Q: What does DFT-HSE06 give for a (100)-oriented Co2Cu5 surface in No. 12 (8.2 Å thick)?
A: The average DOS within approximately ±0.2 eV of the Fermi level is 0.295 states/eV per atom, the spin polarisation in the vicinity of the Fermi level is -11.13 % and the max. atomic spin moment ms is 2.053 μB.

Task: estimate the r²SCAN+SOC result for a (010)-oriented Y3Ir surface in No. 62 (9.2 Å thick).
Answer: work function φ 2.87 eV

Q: What does DFT-HSE06 give for a (10-10)-oriented Zr6CuTe2 surface in No. 189 (19.7 Å thick)?
A: The work function φ is 3.51 eV.

Task: estimate the DFT-HSE06 result for a (100)-oriented Zn2SnSiAs4 surface in No. 121 (14.2 Å thick).
Answer: mean NN distance 2.431 Å, geometric slab thickness excluding atomic radii 14.30 Å and minimum interatomic distance 2.374 Å

Q: What does PET-OMat-S (machine-learned potential) give for Sn2Ge2S6SeTe in No. 8?
A: The bulk modulus K is 40 GPa.

Q: What does MACE-MPA-0 (machine-learned potential) give for Ga4SiGeSe2 in No. 82?
A: The volume per atom is 24.1 Å³ per atom.

Q: What does DFT-r2SCAN give for substitutional Lu (Lu_V) in body-centered cubic V (on 1 of 32 sublattice sites)?
A: The average DOS within approximately ±0.4 eV of the Fermi level is 1.550 states/eV per atom.

Task: estimate the DFT-r2SCAN result for BaAl2Se4 in No. 66.
Answer: crystallographic density Dx 4.117 g/cm3, mean NN distance 2.533 Å, lattice constant a 6.207 Å, lattice parameter b 11.46 Å, c 11.50 Å and average nearest-neighbor distance around Al (CN = 4) 2.400 Å
Experimentally, BaAl2Se4 (P4/nnc) has a density of 4.18 g/cm³ (directly measured density).

Task: estimate the DFT-HSE06 result for K4NiO4 in C2/m.
Answer: volume per atom 18.0 Å³ per atom

Task: estimate the DFT-PBEsol result for a neutral Sc-on-Zn antisite (site 2 of 3) in Sc3Pd2Zn7 in C2/m (36-atom cell, from the pure elements).
Answer: ΔEf 0.32 eV

Task: estimate the DFT-PBEsol result for V3Pd2 in No. 139.
Answer: average DOS within approximately ±0.4 eV of the Fermi level 0.889 states/eV per atom

Q: What does rVV10 give for Ga6Te3SeS2 in No. 8?
A: The calculated VBM–CBM gap is 0.56 eV.

Q: What does DFT-PBEsol give for Pb substituting for In in ScCd3InO6 in R3m (1 in 4)?
A: The substitution energy is 1.55 eV.

Task: estimate the rMS-RPBEl result for a Sb-for-Se substitution (Sb_Se) (site 3 of 3) in BaSe3 in No. 7 (on 1 of 24 sublattice sites) (remark: doubtful: it includes the strain energy of another functional's geometry).
Answer: substitution energy 1.17 eV

Q: What does vdW-DF3-opt1 give for a Ti-for-Sn substitution (Ti_Sn) in stannite-type Cu2ZnSnS4 (on 1 of 5 sublattice sites)?
A: The substitution energy is -2.35 eV.

Task: estimate the HSE06+D3 result for a sheet of SnPt2S2Se4 in C2/m (2 layers).
Answer: EA 4.47 eV

Q: What does DFT-PBEsol give for a Mg-for-In substitution (Mg_In) in Cu3Au-type Pt3In (on 1 of 8 sublattice sites)?
A: The substitution energy is -0.74 eV.

Q: What does SevenNet-0+D3(BJ) (machine-learned potential) give for a neutral vacant Si site (Va_Si) (3-fold site) in Si6C5Ge in No. 21 (48-atom supercell, elemental reference states)?
A: The ΔEf is 0.62 eV.

Task: estimate the r²SCAN+rVV10 result for a (110)-oriented Cs2Pt2NiSe4 surface in No. 69 (11.3 Å thick).
Answer: work function φ 3.97 eV

Task: estimate the MS-B86bl result for the (110) surface of MgPtPdGe in F-43m (6.6 Å film) (remark: doubtful: it includes the strain energy of another functional's geometry).
Answer: surface formation energy 0.87 J/m²

Q: What does DFT-r2SCAN give for SnGe4SiN8 in No. 216?
A: The lattice constant a is 8.295 Å.

Task: estimate the DFT (LDA) result for neutral antisite Se on the Cd sublattice (Se_Cd) in Pb2CdSe2Te in No. 71 (30-atom supercell, elemental reference states) (remark: doubtful: it includes the strain energy of another functional's geometry).
Answer: ΔEf 1.47 eV

Q: What does HISS give for Cu substituting for Ru in SrRuGe3 in I4mm (1 in 5)?
A: The average DOS within approximately ±0.4 eV of the Fermi level is 0.361 states/eV per atom.

Task: estimate the DFT-PBEsol result for Sc5Au4In in No. 123.
Answer: average DOS within approximately ±0.2 eV of the Fermi level 0.789 states/eV per atom

Q: What does DFT-r2SCAN give for a neutral Mo-on-Te antisite (3-fold site) in BaMo6Te8 in R-3 (30-atom cell)?
A: The average displacement of first-nearest-neighbor atoms away from the defect site is 0.018 Å and the maximum host-atom displacement Δr_max is 0.122 Å.

Q: What does PET-MAD-S 1.6 (machine-learned potential) give for neutral antisite Rh on the Sn sublattice (Rh_Sn) in LaRhNiSnSb in No. 129 (30-atom supercell, elemental reference states)?
A: The ΔEf is 0.69 eV.

Q: What does DFT-r2SCAN give for neutral antisite Ta on the Nb sublattice (Ta_Nb) in TiTa5Nb2 in No. 139 (32-atom supercell, elemental reference states)?
A: The ΔEf is 0.00 eV.

Q: What does HSE12s give for a (0001)-oriented hexagonal Ni3In surface (6.2 Å thick) (remark: doubtful: it includes the strain energy of another functional's geometry)?
A: The surface formation energy is 0.58 J/m².

Task: estimate the optB88-vdW result for a Pd-for-Rh substitution (Pd_Rh) in MgZrRh in No. 62 (on 1 of 8 sublattice sites).
Answer: average DOS within approximately ±0.4 eV of the Fermi level 0.610 states/eV per atom

Q: What does DFT-PBEsol give for a (11-20)-oriented GaAl2As3 surface in No. 156 (4.0 Å thick)?
A: The ionization energy is 5.52 eV.

Q: What does DFT-PBEsol give for a (110)-oriented RuO2 surface in No. 136 (12.6 Å thick)?
A: The work function φ is 5.40 eV.
Measurements on RuO2 (P42/mnm) find a work function of 5 eV.

Task: estimate the BEEF-vdW result for Cs2MgSn in Cmcm (remark: doubtful).
Answer: directionally averaged hole effective mass (harmonic mean) 0.994 m₀